SrNi4In2 [I4/mcm], (101) surface, 13.8 Å film
functional: r2SCAN+rVV10
density of states within about 0.2 eV of the Fermi level: 0.830 states/eV per atom